Simulation summary

Q: What does r2SCAN+rVV10 give for Cu2ZnTcO6 [#2]?
A: The density is 5.74 g/cm3, the decomposition energy (negative if stable) is 66 meV/atom, the cohesive energy is 4.58 eV per atom and the N(EF) is 0.15 per eV per atom.

Task: estimate the DFT (r2SCAN) result for scheelite-type HfSiO4.
Answer: density 7.71 g/cm3, decomposition energy (negative if stable) 71 meV/atom and cohesive energy 7.11 eV per atom
In the lab, it shows a density of 7.76 g/cm³ (scheelite type).

Q: What does DFT (r2SCAN) give for Y2Ir7 [R-3m]?
A: The density is 16.14 g/cm3, the decomposition energy (negative if stable) is 36 meV/atom, the cohesive energy is 7.00 eV per atom and the N(EF) is 0.80 per eV per atom.

Q: What does DFT (r2SCAN) give for Mn3SiN4 [P-43m]?
A: The atomic volume is 11 Å³ per atom.

Q: What does DFT (PBE) give for Ti7Mo2Al5 [#166]?
A: The computed energy band gap is 0.0 eV.

Q: What does PBEsol+DMFT at 600 K with a fixed double counting give for LiMnPdGe [#216] (double counting: fixed, kelvin: 600)?
A: The magnetic-ion contribution to the states at the poorer edge of the DMFT gap (0 if there is no gap or a wide band sets it) is 0.0 %.

Task: estimate the r2SCAN+rVV10 result for LiEuSb [#187].
Answer: density 5.84 g/cm3, decomposition energy (negative if stable) 119 meV/atom, cohesive energy 3.27 eV per atom and N(EF) 0.56 per eV per atom

Task: estimate the DFT (r2SCAN) result for NaCa4Ge3 [I4/mcm].
Answer: atomic volume 27 Å³ per atom

Task: estimate the DFT (r2SCAN) result for Ag2PdF6 [P-3m1].
Answer: computed minimum direct band gap 1.70 eV

Q: What does r2SCAN+rVV10 give for cubic Ag2O [#224]?
A: The magnetic moment is 0.0 μB/atom.

Task: estimate the DFT (r2SCAN) result for Sr2Ac2Fe4O11 [#123].
Answer: computed energy band gap 1.1 eV

Q: What does DFT (PBEsol) give for Na2ZrGe2O7 [#15]?
A: The formation enthalpy is -2.2 eV per atom.